{"compound": "monoclinic (SBrF2)(BF4)", "space_group": "Cm", "method": "r²SCAN+D4", "mean atomic volume [A^3/atom]": 16.2}
{"compound": "CsInGa2", "space_group": "Imm2", "method": "r2SCAN meta-GGA", "E_f [eV/atom]": -0.24}